Task: estimate the rev-vdW-DF2 result for the reaction Ti(CH3CH(CH2)CH3)(CH3)Cl2* + H* → Ti(CH3)Cl2* + CH3CH(CH3)CH3* on Al-terminated γ-TiAl(110) (remark: a much lower path may exist).
Answer: Ti-C distance in the transition state (breaking bond) 2.35 Å, C-H distance in the transition state (forming bond) 1.66 Å, magnitude of the transition state's imaginary frequency (rigid slab) 640 cm-1, net Bader charge on the adsorbate in the transition state -1.70 e and zero-point correction to the forward barrier -0.04 eV

Task: estimate the rev-vdW-DF2 result for the reaction Ti(CH3)(Cp)* → Ti(Cp)* + CH3* on Si-terminated C54-TiSi2(111).
Answer: Ti-C distance in the transition state (breaking bond) 2.35 Å, magnitude of the transition state's imaginary frequency (rigid slab) 120 cm-1, net Bader charge on the adsorbate in the transition state 0.38 e and zero-point correction to the forward barrier -0.02 eV